Calculated properties

[HSE06 hybrid DFT] VRh2Pt in Ama2, (100) surface, 6.5 Å film: DOS near EF (about ±0.2 eV) = 0.812 states/eV per atom
[Stillinger-Weber (force field)] Cd4HgS4Te in Imm2: bulk elastic modulus = 58 GPa
[GGA-PBEsol] (100) lanthanum cobalt oxyphosphide surface in P4/nmm, 3.9 Å thick: net magnetization = 0.00 Bohr magnetons per atom
[DFT-LDA] CsVSSe2 in P-1: net magnetization = 0.15 Bohr magnetons per atom